Simulation summary

When Al3Ga2YN6 (Cm, no. 8) is calculated with DFT-PBEsol, the mean bond length between the Y site and its 4 nearest neighbours is 2.264 Å.

When YGaN2 (Cm, no. 8) is calculated with DFT-PBE, the mean bond length between the Y site and its 4 nearest neighbours is 2.240 Å.

When YGaAl4N6 (Cm) is calculated with DFT-PBE, the mean bond length between the Y site and its 4 nearest neighbours is 2.203 Å.

We ran DFT-r2SCAN on Y2Al3BN6 (Cm) and found that its mean bond length between the Y site and its 4 nearest neighbours is 2.246 Å.